Computed values

Task: estimate the DFT-r2SCAN result for orthorhombic cesium zinc zirconium selenide (Cs2ZnZrSe4) (space group Fddd, orthorhombic).
Answer: total magnetic moment per atom 0.00 μB/atom

Q: What does r²SCAN+rVV10 give for trigonal copper nickel hafnium telluride (Cu2NiHfTe8) (space group P-3m1, trigonal)?
A: The total magnetic moment per atom is 0.00 μB/atom.

Task: estimate the DFT-HSE06 result for tetragonal Be2Si3CN4 (space group P-4m2, tetragonal).
Answer: total magnetic moment per atom 0.00 μB/atom

Task: estimate the DFT-r2SCAN result for LiCoAl2 (space group Fm-3m).
Answer: total magnetic moment per atom 0.00 μB/atom

Task: estimate the DFT-PBEsol result for CsBaAu3 (space group Cmcm).
Answer: total magnetic moment per atom 0.00 μB/atom

Task: estimate the r²SCAN+rVV10 result for Sr3MgCdSb2Te2 (space group R3m).
Answer: total magnetic moment per atom 0.00 μB/atom

Task: estimate the r²SCAN+rVV10 result for rhombohedral strontium hafnium arsenide (SrHfAs2) (space group R-3m, rhombohedral).
Answer: total magnetic moment per atom 0.00 μB/atom

Task: estimate the DFT-r2SCAN result for orthorhombic Rb2Pt2CuAg intermetallic (space group Pmmn, orthorhombic).
Answer: total magnetic moment per atom 0.00 μB/atom

Q: What does DFT-PBEsol give for rhombohedral SnGeO3 (space group R-3, rhombohedral)?
A: The total magnetic moment per atom is 0.00 μB/atom.

Q: What does DFT-r2SCAN give for hexagonal scandium cobalt boride (Sc3Co11B4) (space group P6/mmm, hexagonal) (remark: the magnetic order is undecided)?
A: The total magnetic moment per atom is 0.58 μB/atom.

Q: What does DFT-r2SCAN give for CdAl4O7 (space group C2/c)?
A: The total magnetic moment per atom is 0.00 μB/atom.

Q: What does DFT-HSE06 give for CsNbTeO6 (space group Ima2)?
A: The total magnetic moment per atom is 0.00 μB/atom.

Q: What does DFT-r2SCAN give for orthorhombic holmium tin germanide (HoSnGe) (space group Cmcm, orthorhombic) (remark: 4f moments left out)?
A: The total magnetic moment per atom is 0.00 μB/atom.

Task: estimate the DFT-r2SCAN result for tetragonal lithium zinc zirconium oxide (Li2ZnZrO4) (space group I-4m2, tetragonal).
Answer: total magnetic moment per atom 0.00 μB/atom

Task: estimate the DFT-PBEsol result for monoclinic Pt6Sn5 intermetallic (space group C2/c, monoclinic).
Answer: total magnetic moment per atom 0.00 μB/atom

Task: estimate the r²SCAN+rVV10 result for trigonal Zr2TlAsSe2 (space group P-3m1, trigonal).
Answer: total magnetic moment per atom 0.00 μB/atom